- PtNiSi2 (010) [Pmc21], 11.5 Å thick: LDA mean distance to the nearest neighbour 2.291 Å, distance between the film's outermost nuclei 10.15 Å, shortest distance between two atoms 2.239 Å